r2SCAN+U gives Rb2WF6 (P-3m1) a principal component of the electric field gradient at the fluorine site of 7.98 ×10²¹ V/m² and an asymmetry parameter η of the F EFG tensor of 0.32.